We ran rev-vdW-DF2 on the reaction Co(iPr-amd)2(g) + 7/18 (CH3)2NNH2(g) → Co(s) + 17/9 HiPr-amd(g) + 7/18 CH3NCH2(g) + 5/18 CH3CN(g) + 1/3 HCN(g) (HiPr-amd: N,N'-diisopropylacetamidine, iPr-amd: N,N'-diisopropylacetamidinate) (remark: this method missed its lab check, putting depositions too far uphill) and found that its E_elec(products) − E_elec(reactants) is -0.71 eV, its reaction free energy at 200 °C with each gas at 1 bar is -2.17 eV, its reaction free energy at 300 °C with each gas at 1 bar is -2.45 eV and its reaction free energy at 400 °C with each gas at 1 bar is -2.73 eV. When the Co2(CO)8(g)/SiH2Cl2(g) process that deposits one formula unit of solid Co2Si and evolves 8 CO(g) and 2 HCl(g) is calculated with r²SCAN+rVV10//rev-vdW-DF2 (remark: this method missed its lab check, putting depositions too far uphill), the E_elec(products) − E_elec(reactants) is 6.82 eV, the reaction free energy at 200 °C with each gas at 1 bar is 0.94 eV, the reaction free energy at 300 °C with each gas at 1 bar is -0.18 eV and the reaction free energy at 400 °C with each gas at 1 bar is -1.29 eV. When the reaction ZrCl4(g) + 2 SiCl4(g) + 6 H2(g) → ZrSi2(s) + 12 HCl(g) is calculated with rev-vdW-DF2 (remark: this method missed its lab check, putting depositions too far uphill), the E_elec(products) − E_elec(reactants) is 9.38 eV, the reaction free energy at 200 °C with each gas at 1 bar is 7.16 eV, the reaction free energy at 300 °C with each gas at 1 bar is 6.69 eV and the reaction free energy at 400 °C with each gas at 1 bar is 6.23 eV. We ran optB88-vdW//rev-vdW-DF2 on the reaction Pt(CH3)2(CO)2(g) + chd(g) → Pt(s) + C6H6(g) + 2 CO(g) + 2 CH4(g) (chd: 1,3-cyclohexadiene) (remark: this method missed its lab check, putting depositions too far uphill) and found that its E_elec(products) − E_elec(reactants) is -1.03 eV, its reaction free energy at 200 °C with each gas at 1 bar is -2.91 eV, its reaction free energy at 300 °C with each gas at 1 bar is -3.27 eV and its reaction free energy at 400 °C with each gas at 1 bar is -3.61 eV.